Calculated properties

[r²SCAN] tetragonal Sr₂CoRu₃Si₄ (P4̄m2, No. 115): spectral reflectance R(λ) at 450 nm = 40 %, spectral reflectance R(λ) at 550 nm = 42 %, spectral reflectance R(λ) at 633 nm = 39 %, spectral reflectance R(λ) at 650 nm = 40 %
[r²SCAN+rVV10] Y2As (Pnma): spectral reflectance R(λ) at 450 nm = 38 %, spectral reflectance R(λ) at 550 nm = 33 %, spectral reflectance R(λ) at 633 nm = 41 %, spectral reflectance R(λ) at 650 nm = 41 %
[r²SCAN] hexagonal Nb₂BP (P6₃/mmc, No. 194): spectral reflectance R(λ) at 450 nm = 46 %, spectral reflectance R(λ) at 550 nm = 46 %, spectral reflectance R(λ) at 633 nm = 48 %, spectral reflectance R(λ) at 650 nm = 49 %
[r²SCAN] orthorhombic Sc₄RuRh₃ (Pmmm, No. 47): spectral reflectance R(λ) at 450 nm = 34 %, spectral reflectance R(λ) at 550 nm = 41 %, spectral reflectance R(λ) at 633 nm = 57 %, spectral reflectance R(λ) at 650 nm = 59 %
[r²SCAN] rhombohedral MgPd₃Al₃ (R3̄m, No. 166): spectral reflectance R(λ) at 450 nm = 36 %, spectral reflectance R(λ) at 550 nm = 61 %, spectral reflectance R(λ) at 633 nm = 82 %, spectral reflectance R(λ) at 650 nm = 83 %
[r²SCAN] Sc2Ga2Al (P4/mbm): spectral reflectance R(λ) at 450 nm = 49 %, spectral reflectance R(λ) at 550 nm = 49 %, spectral reflectance R(λ) at 633 nm = 53 %, spectral reflectance R(λ) at 650 nm = 54 %
[r²SCAN] V3Ir7 (C2/m): spectral reflectance R(λ) at 450 nm = 68 %, spectral reflectance R(λ) at 550 nm = 66 %, spectral reflectance R(λ) at 633 nm = 66 %, spectral reflectance R(λ) at 650 nm = 66 %
[r²SCAN] Sc2Zn2Ga (Cmmm): spectral reflectance R(λ) at 450 nm = 46 %, spectral reflectance R(λ) at 550 nm = 44 %, spectral reflectance R(λ) at 633 nm = 51 %, spectral reflectance R(λ) at 650 nm = 52 %